Calculated properties

interstitial H in amorphous InGaZnO4 of low density (5.53 g/cm³), charge +1, as a hydroxyl whose O is bonded to Ga at 1.88 Å, Zn at 2.00 Å, with the next O 2.05 Å from H by r²SCAN (remark: a learned potential made the glass; this method's wavenumbers just missed their lab check) => harmonic O–H stretch wavenumber 3570 cm-1, O–H bond distance 0.975 Å, q_Bader(H) 0.60 e